Computed values

Calculations on interstitial Si (Si_i) in 4H-silicon carbide (4H, q = +4) with r2SCAN meta-GGA (remark: such values missed their lab check; the frozen core may make Si's shifts 10 to 20% too large) yield a Si 2p E_B(defective) − E_B(pristine) in the initial-state picture for an atom 0.0 Å from the defect centre of 3.66 eV and an initial-state E_B(defective) − E_B(pristine) for Si 2p, averaged over 6 atoms 2.4 Å from the defect center of 2.37 eV. With optB88-vdW//r²SCAN+rVV10, we obtain for the reaction [C5H7O2]* + Mo(PhEt)2 → [C5H7O2]Mo(PhEt)* + PhEt (Mo(PhEt)2 = bis(ethylbenzene)molybdenum) at a full inhibitor layer of acetylacetone (enol) (bound by Hacac → C5H7O2* + ½ H2; 3.3 per nm²) on bare Mo(110) (1.54 nm² cell) (remark: not checked against measurements) a ΔE, separated reactants → separated products of 1.38 eV. Calculations on the reaction [C5H13O2Si]* + Mo(CO)6 → [C5H13O2Si]Mo(CO)5* + CO at a full inhibitor layer of trimethoxy(propyl)silane (bound by Si(nPr)(OMe)3 + H* → SiC5H13O2* + CH4O; 2.8 per nm²), less one molecule per cell, on a-SiO2 with an OH site density of 4.1 sites/nm² (in-plane cell area 1.45 nm², pressure of the gas 10 Pa) with transition-state theory on r²SCAN+rVV10 (remark: not checked against measurements; one patch of a glass that a learned potential made; the slab has a lower form; with estimated vibrations) yield a log10 of the pre-exponential factor for the reaction from the adsorbed state in s⁻¹ at 250 °C of 11.7 and a log10(k/s⁻¹) from the adsorbed state at 250 °C of -3.7. With r²SCAN+rVV10, we obtain for polar o-ZrO2 with 6.25% of the cations replaced by Sc and 1.56% of the O sites left vacant as compensation (+3% biaxial strain relative to the polar phase's (111) plane, lowest-energy orientation for this phase, one Zr30Sc2O63 SQS cell) (remark: the best-oriented polar phase is strongly distorted) an ECN of Sc of 5.8, an average length of bonds to Sc of 2.134 Å, an ECN of Zr of 6.4, an average length of bonds to Zr of 2.147 Å, an ECN of O of 3.3 and an average length of bonds to O of 2.149 Å. Calculations on a free pair of neutral neon and sodium atoms (lowest-energy electronic solution found, head-on encounter, energy as E_CM) with scalar-relativistic LDA (remark: not checked against measurements) yield a turning-point distance for a collision energy of 1000 eV of 0.3172 Å and a turning-point distance for a collision energy of 3000 eV of 0.1856 Å. Calculations on wz-GaN with a cation-site La concentration of 16.7% (zero stress, one Ga40La8N48 SQS supercell, coherent switching path through the planar layered-hexagonal structure) with r²SCAN+rVV10 (remark: this method missed its lab check; real films switch at far lower fields) yield an E_c (intrinsic, max. path slope, forward) of 32.9 MV/cm and an intrinsic coercive field from the maximum slope of the switching path, backward of 32.5 MV/cm. Calculations on the Li–Li complex (Li_Ga–Li_i) in wurtzite gallium nitride (charge -1, Cs symmetry, local vibrational mode: the highest of 9 found about its light atoms) with RPBE at r²SCAN's lattice (remark: further local modes may be missing) yield a harmonic frequency ω of 812 cm-1. Calculations on the gas-phase reaction AlBrCl2 → AlCl2 + Br with rev-vdW-DF2//PBE0-D3(BJ) (remark: not checked against measurements) yield a ΔH_rxn at 298 K of 391.1 kJ/mol. With r²SCAN+rVV10//rev-vdW-DF2, we obtain for the elementary step cyclo[CH(O)CH2CHCHCHCH]* → cyclo[CCHCH2CH(O)CHCH]* + H* on the Ru(10-15) surface (remark: the same calculation in rev-vdW-DF2 missed its lab check) a reaction barrier measured from the adsorbed reactant of 0.84 eV. With HSE06 hybrid DFT, we obtain for tetragonal (P42/nmc) HfO2 co-doped with Al on 6.25% and Y on 6.25% of the cation sites, with compensating vacancies on 3.12% of the O sites (zero stress, one Hf28Al2Y2O62 special quasirandom structure (SQS)) (remark: not checked against measurements; the tetragonal cell is distorted, and is tetragonal only on average) an average ion-clamped dielectric constant ε_∞ of 4.27. Calculations on migration of the S interstitial in titanium disilicide (TiSi2) [No. 70] (at the highest saddle point of the 3D migration path, S with 4 Si and 5 Ti neighbors and host Si off-site, while at the energy minimum S displaces one Si and sits on its site) with r2SCAN meta-GGA (remark: rough, from a coarse k-mesh) yield a trace of the relaxation volume tensor of 17.0 Å^3. With PBEsol on r²SCAN geometries, we obtain for ruthenium interstitial in amorphous AlN (charge state 0, averaged over cells) (remark: not checked against measurements; a learned potential made the glass; an electronic state is unsure) an activation barrier for moving 10 Å from the ground-state site of 3.25 eV. With r²SCAN+rVV10, we obtain for a free-standing (100) slab of monoclinic (P21/c) HfO2 with 6 cation layers (bare slab subjected to a biaxial strain of +3%) (remark: this method missed its lab check) an interlayer relaxation between cation layers 1 and 2 relative to the bulk (numbered from the surface, averaged over both faces) of -2.4 %, an interlayer relaxation between cation layers 2 and 3 relative to the bulk (numbered from the surface, averaged over both faces) of 0.1 % and an interlayer relaxation between cation layers 3 and 4 relative to the bulk (numbered from the surface, averaged over both faces) of -0.2 %. Calculations on gaseous BiF2 (name: bismuth difluoride) with CCSD(T)//ωB97X-D3(BJ) (remark: not checked against measurements) yield a VIE of 8.70 eV, an adiabatic ionization energy of 8.62 eV and a vertical electron affinity of 1.54 eV. With LC-ωPBE-D3(BJ)/SMD//B3LYP-D4 with no outer waters and a literature proton hydration energy, we obtain for the aqueous half-reaction [Fe(NH3)6]³⁺ + e⁻ ⇌ [Fe(NH3)6]²⁺ (remark: the same calculation in ωB97M-V/SMD missed its lab check; the method's mean absolute error on like measurements is 0.44 V) a standard reduction potential vs. SHE of 0.69 V. Calculations on an I atom (bonded to Al of the surface) of reacted HfI4 (split into HfI3 (on Al and O) and I (on Al)) on bare, unpassivated (0001) surface of the α polymorph of Al2O3 (adsorbed at a surface density of 0.73 × 10¹⁴ per cm²) with r²SCAN on r²SCAN+rVV10 geometries (remark: other products may be lower) yield a ground-state Bader charge of I of -0.80 e, a Bader charge on core-ionised I, counting the hole's positive charge of 0.04 e and a screening electrons gained by the adsorbate with the core hole (Bader count, which overstates charge transfer) of 0.16. Calculations on GaAu2Mg [No. 194] with RPBE (remark: not checked against measurements) yield a spin-summed Fermi surface area of 20.8 Å⁻², a v_F (Fermi-surface average) of 11.3 ×10⁵ m/s and an electronic density of states at the Fermi energy, N(E_F) of 0.234 states/(eV atom). With rev-vdW-DF2//r²SCAN+rVV10, we obtain for the reaction Ru(PhEt)(Et-chd·H)* + H2 → RuH(PhEt)(Et-chd·H)* + H* (with that H on an atom that held the fragment) on Cu2O(100) with 5.6 bridging OH per nm² (a model of copper's native oxide), carrying the product of O-H* + Ru(PhEt)(Et-chd) → O-Ru(PhEt)(Et-chd·H)* (simulation cell cross-section 1.43 nm²) (remark: not checked against measurements; a product has no bond to the surface, and might desorb; other bonds change too) a reaction energy from the separated reactants to the adsorbed products of -1.00 eV. With ωB97M-V/SMD//B3LYP-D4, we obtain for the third intermediate in the aqueous oxidation of the Ge-S bond of GeH2(OH)-SGeH3 (a cluster model of GeS2) by Br2 (3 further explicit waters, etchant at 1 mol/L, multistep oxidation; at this point: with the bond broken and a new group on the center) an IAO partial charge of the central Ge of 1.18 e and an intrinsic atomic orbital (IAO) charge of the departing sulfur of -0.28 e. With scalar-relativistic r²SCAN, we obtain for an isolated pair of neutral Ca and Pt atoms (lowest electronic state found, positive if the Pt end is positive) a dipole moment μ at an interatomic distance of 1.3 Å of -5.39 D, a dipole moment μ at an interatomic distance of 1.4 Å of -5.63 D, a dipole moment μ at an interatomic distance of 1.5 Å of -5.70 D, a dipole moment μ at an interatomic distance of 1.6 Å of -5.75 D, a dipole moment μ at an interatomic distance of 1.8 Å of -6.06 D and a dipole moment μ at an interatomic distance of 2 Å of -6.66 D. With r2SCAN meta-GGA, we obtain for an In atom (neighbours O at 2.04, 2.15, 2.16, 2.23 and 2.38 Å; nearest metal Zn at 3.08 Å; 2.85 Å from the defect) at interstitial H (charge +1; as a hydroxyl; nearest metals In at 2.5 Å, Zn at 2.5 Å, Zn at 2.5 Å, Zn at 2.7 Å and In at 2.8 Å) in amorphous phase of In-Ga-Zn-O with 1:1:4 cation stoichiometry (remark: such values missed their lab check, which had only other elements; a learned potential made the glass; includes a lasting rearrangement of the glass) a nuclear quadrupole interaction constant C_Q(¹¹⁵In) of 361 MHz and a quadrupolar asymmetry of 0.47. Calculations on a perovskite (CaTiO3)_8 cell with 1 O missing and Al occupying 2 of the Ti positions (stress-free P1 cell, most stable ordering found, pseudocubic frame with a ≤ b ≤ c) with PBEsol on r²SCAN+rVV10 geometries (remark: not checked against measurements) yield an average a-axis dynamical effective charge of calcium of 2.39 e, an avg. Ca Born effective charge (BEC, bb component) of 2.42 e, a ⟨Z*_cc⟩ of Ca of 2.53 e, an average a-axis dynamical effective charge of titanium of 6.37 e, an avg. Ti Born effective charge (BEC, bb component) of 6.37 e and a ⟨Z*_cc⟩ of Ti of 6.92 e. Calculations on O-site F in amorphous In-Zn mixed oxide ([In]:[Zn] = 5:1) (at an O site with original Zn–O bonds of 1.97 and 2.01 Å and In–O bonds of 2.16 and 2.18 Å, E_F at the CBM, referenced to ½F2 and ½O2) with HSE06 (relaxed in HSE06) (remark: a learned potential made the glass; not checked against measurements; one site in one model) yield an energy required to form the defect in charge state +1 of -1.38 eV and an energy required to form the defect in charge state -1 of 1.12 eV. With optB88-vdW//rev-vdW-DF2, we obtain for the reaction Ta(N(CH3)2)4* → Ta(N(CH3)2)3* + N(CH3)2* on N-terminated ε-TaN(10-11) (remark: the same calculation in rev-vdW-DF2 missed its lab check) a reaction barrier measured from the adsorbed reactant of 0.03 eV.